DFT results

- wurtzite aluminum nitride, Ca_Al-Sc_Al, charge 0, spin 1/2, about C1 symmetry, nucleus: N with 3 Al at 1.90 to 1.93 Å and 1 Ca at 2.23 Å, with the most spin: DD-PBE0 on HSE06 geometries isotropic hyperfine parameter A_iso of ¹⁴N 22.8 MHz, ¹⁴N dipolar HFCC A_dip (A∥ = A_iso + 2A_dip) 35.6 MHz, ¹⁴N nuclear quadrupole coupling constant 5.10 MHz, Voronoi spin population of the atom 0.748 electrons
- wurtzite gallium nitride, Mg_Ga-Zn_Ga, charge -1, spin 1/2, about C1 symmetry, nucleus: N with 2 Ga at 1.92 to 1.93 Å, 1 Zn at 2.06 Å and 1 Mg at 2.10 Å, with the most spin: PBEsol on HSE06 geometries isotropic hyperfine parameter A_iso of ¹⁴N 9.91 MHz, ¹⁴N dipolar HFCC A_dip (A∥ = A_iso + 2A_dip) 16.4 MHz, ¹⁴N nuclear quadrupole coupling constant 1.92 MHz, Voronoi spin population of the atom 0.351 electrons